DFT results

MgTi2C (P63/mmc), (10-10) surface, 13.3 Å film | GGA-PBEsol | calculated band-gap energy 0.0 eV
MoPt₅Cu₄ (P4/mmm, tetragonal), (110)-oriented surface, slab thickness = 3.9 Å | r²SCAN | calculated band-gap energy 0.0 eV
Ca2MgCu4 (I4/mcm), (101) surface, 15.0 Å film | HSE06 | calculated band-gap energy 0.0 eV
MgPdF₄ (Cmmm, orthorhombic), (010)-oriented surface, slab thickness = 10.0 Å | HSE06 | calculated band-gap energy 0.0 eV